Calculated properties

Within LAK on r2SCAN geometries, a Zn atom (with a share of the trapped electrons; neighbours O at 1.96, 2.01 and 2.21 Å; nearest metal Ga at 2.38 Å; 1.82 Å from the defect) at an O vacancy with one H 4.0 Å away (charge -1; as H on metal; the missing O was bonded to 2 Ga and 2 Zn; the metals nearest to the vacant site are Ga at 1.3 Å, Zn at 1.8 Å, Zn at 2.1 Å, Zn at 3.2 Å and Zn at 3.4 Å) in amorphous Ga-Zn-O with Ga:Zn = 1:1 (remark: such values missed their lab check; a learned potential made the glass; metals trap two of the electrons) is found to have a quadrupole coupling C_Q of ⁶⁷Zn of 21.4 MHz and a field-gradient asymmetry η of 0.73.

Within r²SCAN, an O atom (bonded to 2 In and 2 Zn; 3.91 Å from the defect) at interstitial H (charge -1; as a hydroxyl; nearest metals Zn at 2.4 Å, Zn at 2.5 Å, Zn at 2.7 Å, Zn at 2.8 Å and In at 2.8 Å) in amorphous In-Zn oxide (In:Zn = 1:5) (remark: such values missed their lab check; a learned potential made the glass; it may ionize in a larger cell; metals trap two of the electrons, and in HSE06 such forms are almost never as stable as charge +1; includes a lasting rearrangement of the glass) is found to have a quadrupole coupling C_Q of ¹⁷O of 2.23 MHz and a field-gradient asymmetry η of 0.40.

Within optB88-vdW//rev-vdW-DF2, the reaction Mo(PF3)6* → Mo(PF3)5* + PF3* on Mo(110) precovered with 4.6 H per nm² (1.75 nm² cell) (remark: the same calculation in rev-vdW-DF2 missed its lab check on clean surfaces' barriers; a ligand is bound by another atom than usual; only an estimate, as no saddle converged) is found to have an activation barrier from the adsorbed reactant of 0.22 eV.

A boron–hafnium defect pair (B_Si–Hf_Si) in α-quartz silicon dioxide (charge 0, spin 1/2, about C1 symmetry, nucleus: B with 4 O at 1.40 to 1.49 Å, part of the defect, 1.48 Å from the atom with the most spin) was studied in r2SCAN on HSE06 geometries (remark: in a test radical the isotropic part was over 25% off the all-electron value), where its isotropic ¹¹B hyperfine coupling a equals -21.6 MHz and its axial ¹¹B hyperfine coupling b (A∥ = a + 2b) equals -2.63 MHz.

Within HSE06, a fluorine–zinc defect pair (F_O–Zn_Al) in alpha-aluminium oxide (No. 167) (ground-state configuration in each charge state) (remark: its two charges lie on unlike sites or axes; not checked against measurements) is found to have a transition level above valence band (0/-2) of 7.53 eV, a pressure coefficient of the transition level's height above the valence band (0/-2) of 19 meV/GPa and a pressure coefficient of the transition level's depth below the conduction band (0/-2) of 32 meV/GPa.

Bismuth at the boron position (Bi_B) in c-boron arsenide (total magnetic moment 0 μB for q = +2 and 1 μB for q = +1) was studied in HISS (remark: such values missed their lab check), where its vertical emission energy if radiative (electron capture at charge +2) equals 1.14 eV, its vertical photoionization energy (electron release from charge +1) equals 1.32 eV, its vertical emission energy if radiative (hole capture at charge +1) equals 0.83 eV and its vertical photoionization energy (hole release from charge +2) equals 1.01 eV.

An In atom (with a share of the trapped electrons; neighbours O at 2.20, 2.26, 2.30 and 2.53 Å; nearest metal Zn at 2.80 Å; 2.45 Å from the defect) at interstitial H (charge -1; as a hydroxyl; nearest metals In at 2.4 Å, In at 2.7 Å, In at 2.7 Å, In at 2.8 Å and Zn at 2.8 Å) in amorphous In-Zn oxide (In:Zn = 2:1) was studied in r²SCAN (remark: a learned potential made the glass; the structure isn't a minimum in HSE06; it may ionize in a larger cell; metals trap two of the electrons, and in HSE06 such forms are almost never as stable as charge +1), where its gain of s electrons in the atom's sphere (relative to the same atom without the defect) equals 0.16.

Interstitial Na at the perfect screw dislocation in ZnTe (F-43m) (Burgers vector 1/2⟨110⟩, line along ⟨110⟩, lowest core structure found, one defect per 17.3 Å of line) was studied in r²SCAN, where its distance from Na to its nearest atom (at the core, charge +1) equals 2.93 Å, its Löwdin charge of Na (at the core, charge +1) equals 0.58 e, its distance of its best site from the core's centre (charge +1) equals 4.9 Å and its excess Voronoi volume of its best site in the clean core (charge +1) equals -0.1 %.

Be on C's site next to a vacancy of C in C (Fd-3m) (net spin 1 μB at charge +1 and 0 μB at charge 0) was studied in r²SCAN (remark: one charge would lose its carrier to a band), where its mass-weighted displacement ΔQ between the charge states (+1/0) equals 0.44 amu^½ Å and its largest displacement of an atom between the charge states (+1/0) equals 0.06 Å.

Within r2SCAN+rVV10, a parallel bilayer of MgCl2 on PtSe2 with its upper layer shifted 5/6 of the cell's long diagonal from AbC CaB stacking (upper-case anion and lower-case cation sites, lettered from below, strained to a common lattice, AbC AbC located at 1/3) (remark: not checked against measurements) is found to have an energy relative to AbC AbC stacking of 32.45 meV per unit cell, an interlayer spacing between the facing atomic planes of 3.564 Å and an electrostatic potential step (vacuum above minus below) of 103.9 mV.

Within optB88-vdW//rev-vdW-DF2, PO* dissociation to O* and P* on the Pt(111) surface (remark: not checked against measurements) is found to have a reaction energy (each species adsorbed separately) of 1.06 eV.

Within binary-encounter-Bethe (BEB) theory on Hartree-Fock orbitals with an ωB97M-V threshold, gaseous NbF4(NEtMe) (name: (ethylmethylamido)tetrafluoroniobium) (remark: not checked against measurements) is found to have an electron-impact ionization rate coefficient (Maxwellian electrons, kT = 2 eV) of 1.3e-16 m³/s, an electron-impact ionization rate coefficient (Maxwellian electrons, kT = 3 eV) of 1.3e-15 m³/s, an electron-impact ionization rate coefficient (Maxwellian electrons, kT = 5 eV) of 1.1e-14 m³/s and an electron-impact ionization rate coefficient (Maxwellian electrons, kT = 10 eV) of 7.6e-14 m³/s.

Within r2SCAN molecular dynamics, the recoil ejection of O from the surface of initially bare cubic TaN(100), then modified (N replaced by O: 1.3 per nm²) (kick along the outward normal to the O atom, which has 1 O-Ta bond to the surface and is outermost, 0.77 nm² cell at 0 K, one trajectory after a recoil of 9.049 eV) is found to have a kinetic energy of the O along the normal (at 5.51 fs) of 5.96 eV, a kinetic energy of the O along the normal (at 12.94 fs) of 2.89 eV, a kinetic energy of the O along the normal (at 23.48 fs) of 1.51 eV, a kinetic energy of the O along the normal (at 35.14 fs) of 0.94 eV and a kinetic energy of the O along the normal (at 51.83 fs) of 0.62 eV.

Within r²SCAN, a defect pair of vanadium at the silicon position and interstitial carbon in 4H-silicon carbide (No. 186) (4H polytype, charge +1, C3v symmetry, atom: the defect's C, with 1 C and 1 V as neighbours) (remark: the ground state's spin is unsure) is found to have an on-site force constant (stiffest axis, with all other atoms held) of 75.6 eV/Å², an on-site force constant (middle axis, with all other atoms held) of 8.12 eV/Å² and an on-site force constant (softest axis, with all other atoms held) of 8.06 eV/Å².

the reaction Ir(CH2CHCH2)3* → Ir(CH2CHCH2)2(CH2CCH2)* + H* on Ir(111) precovered with 1.9 CH2CHCH2 per nm² (1.61 nm² cell) was studied in harmonic transition-state theory on r2SCAN+rVV10//rev-vdW-DF2 (remark: the same calculation in rev-vdW-DF2 missed its lab check on clean surfaces' barriers; may be too fast, as any rise to the separated fragments isn't counted), where its log10 of the forward rate constant in s⁻¹ (200 °C) equals 9.8, its log10 of the forward rate constant in s⁻¹ (300 °C) equals 10.3 and its log10 of the forward rate constant in s⁻¹ (400 °C) equals 10.6.

an adatom of Pt on free-standing monolayer GaS was studied in r2SCAN+rVV10 (remark: such values missed their lab check), where its transition level above valence band (+1/0) equals -0.06 eV, its transition level below conduction band (+1/0) equals 2.86 eV, its transition level relative to the vacuum level (+1/0) equals -6.55 eV, its transition level above valence band (0/-1) equals 2.35 eV, its transition level below conduction band (0/-1) equals 0.45 eV and its transition level relative to the vacuum level (0/-1) equals -4.14 eV.